C on Si's site with added H near the interface of nitrided SiO2 on the polar faces of 4H-SiC (3.2 Å into 4H-SiC from interface 1, Si face (0001) of 4H-SiC against nitrided SiO2) was studied in HISS (remark: one site in one model; shallow levels aren't counted; the passivant doesn't stay bonded at the defect), where its trap charge state in equilibrium with E_F at E_v of 4H-SiC equals 1 e and its stable defect charge in the n-type limit (E_F = E_CBM) of 4H-SiC equals -1 e.